According to optB88-vdW, W₂MoGe₂Si₄ (space group I4mm) has an electronic density of states near the Fermi level (within about 0.4 eV) of 0.175 states/eV per atom.

According to HSE06, the (101̄0) face of ZrNi₂Si (space group P6₃/mmc) (t_film = 6.8 Å) has a work function φ of 3.66 eV.

According to r²SCAN, neutral interstitial H in Ag₂Cr₃TaS₈ (space group P2/m) (vs. pure elements, 28 atoms/cell) (remark: not the ground state) has an E_f of 2.25 eV.

At the LDA level, the (010) surface of Ru2CuAl3 (space group Cmmm) (6.2 Å film) (remark: doubtful: it includes the strain energy of another functional's geometry) shows an E_surf of 2.33 J/m².